Computed values

With r2SCAN, we obtain for MoPt₃ [Pmmn] a formation energy of -0.30 eV per atom.
With AM05, we obtain for MgBeHg2Te4 [P3m1] a formation energy of -0.28 eV per atom.
With PBEsol, we obtain for CaRhFeP2 [I-4m2] a formation energy of -0.97 eV per atom.
With rVV10, we obtain for SSeSn [Ima2] a formation energy of -0.28 eV per atom.
Calculations on Pt3CuZn4 [Cmcm] with BEEF-vdW (remark: doubtful: it includes the strain energy of another functional's geometry) yield a formation energy of -0.43 eV per atom.
Calculations on HgSe₇Zn₆ [R3m] with HSE06 yield a formation energy of -0.78 eV per atom.
With LDA, we obtain for lithium orthovanadate [I4/mmm] (remark: doubtful: it includes the strain energy of another functional's geometry) a formation energy of -2.43 eV per atom.
With PET-OMAD-S (machine-learned potential), we obtain for AlMo₅V₄ [P4/mmm] a formation energy of -0.09 eV per atom.
Calculations on Hg₃Pt₂Y₃ [P6̄2m] with LDA (remark: doubtful: it includes the strain energy of another functional's geometry) yield a formation energy of -0.89 eV per atom.
With r2SCAN, we obtain for Ag₃GaSn₄Sr₂ [P4̄m2] a formation energy of -0.38 eV per atom.
Calculations on As₃B₂In₂P [Cm] with r2SCAN+rVV10 (remark: doubtful: it includes the strain energy of another functional's geometry) yield a formation energy of 0.09 eV per atom.
Calculations on Cl₈Cs₂Hg₂Pd [C2/m] with HSE06 (remark: doubtful: it includes the strain energy of another functional's geometry) yield a formation energy of -1.19 eV per atom.
With TM, we obtain for ordered CoS₀.₂₅Te₀.₇₅ [P4mm] (remark: doubtful: it includes the strain energy of another functional's geometry) a formation energy of -0.17 eV per atom.
With r2SCAN+rVV10, we obtain for SiGe8C [R3m] (remark: doubtful: it includes the strain energy of another functional's geometry) a formation energy of 0.28 eV per atom.
With OFR2, we obtain for C₂FeY [P4/nmm] (remark: doubtful: it includes the strain energy of another functional's geometry) a formation energy of -0.31 eV per atom.
With HSE06, we obtain for HfTiAsSb [P63mc] a formation energy of -0.73 eV per atom.